| Formula | Space group | System | Method | Theoretical energy band gap [eV] |
|---|---|---|---|---|
| SnPb2SrTe4 | P4/mmm | under +0.75% shear between [110] and [001] | r²SCAN | 0.9 |